DFT results

ordered Sr0.5Ca0.5In2O4 in F-43m; DFT (PBEsol); formation energy per atom -2.02 eV/atom
ZnIn2GeO6 in R-3; DFT (PBEsol); formation energy per atom -1.56 eV/atom
Ru3Ir2Ag in P3m1; r2SCAN+rVV10; formation energy per atom 0.15 eV/atom
LuVO4 in Cmcm; DFT (PBEsol); formation energy per atom -2.97 eV/atom
Rb2SCl6 in Fm-3m; PET-MAD-S 1.6 (machine-learned potential); formation energy per atom -1.23 eV/atom
TiAlSi in P3212; r2SCAN meta-GGA; formation energy per atom -0.34 eV/atom
Au4TeSe in P4mm; DFT-LDA; formation energy per atom 0.08 eV/atom
Ag2In4Ni2BiSb3 in C2; MACE-MPA-0 (machine-learned potential); formation energy per atom 0.05 eV/atom
V6PdSi in Pm-3; DFT (PBEsol); formation energy per atom -0.32 eV/atom
Ge4MgSSe4 in R3m; r2SCAN meta-GGA; formation energy per atom -0.41 eV/atom
VRh2Ir in P4/mmm; DFT (PBEsol); formation energy per atom -0.43 eV/atom
Rb2CdF2I2 in I4/mmm; WC; formation energy per atom -2.03 eV/atom